Simulation summary

When substitutional Zr at the Co site 0.1 Å below the Co/Si-terminated CoSi(100) surface is calculated with r2SCAN+rVV10 on rescaled rev-vdW-DF2 geometries (remark: the same calculation in rev-vdW-DF2 missed its lab check on pure metals; the slab may have a lower magnetic state), the segregation energy E$_{seg}$ with respect to the same type of site at a depth of 4.3 Å (negative if this site is favoured) is -3.26 eV.
We ran BEEF-vdW on rescaled rev-vdW-DF2 geometries on substitutional W at the Ni site 1.4 Å below the Al-terminated NiAl(100) surface (remark: the same calculation in rev-vdW-DF2 missed its lab check on pure metals) and found that its segregation energy E$_{seg}$ with respect to the same type of site at a depth of 4.3 Å (negative if this site is favoured) is -0.78 eV.
We ran r²SCAN on Be_Re at the (0001) I2 stacking fault in Re [P6$_3$/mmc] (remark: not checked against measurements; the reference site may not be converged) and found that its E$_{seg}$ at the site nearest the fault plane, negative for binding is 0.211 eV and its ΔE$_{seg}$ (most favorable site near the fault, negative = segregation favored) is 0.028 eV.
We ran RPBE on r2SCAN geometries on Nb substituting for Pt at the (111) coherent twin boundary in Pt [Fm$\bar{3}$m] (remark: not checked against measurements; the reference site may not be converged) and found that its E$_{seg}$ at the site nearest the fault plane, negative for binding is -0.044 eV.
When oxygen occupying the silicon site at a triple Shockley fault with (5,3) stacking on the (0001) plane of SiC [P6$_3$mc] (polytype 4H, Zhdanov numbers along the outward normal of the Si face, net charge 0) is calculated with r2SCAN (VASP) (remark: not checked against measurements), the stacking-fault segregation energy (site closest to the fault plane, bulk h-site reference, negative if favorable) is 0.003 eV and the E$_{seg}$ (lowest-energy site near the SF vs. bulk h site, negative = bound) is -0.009 eV.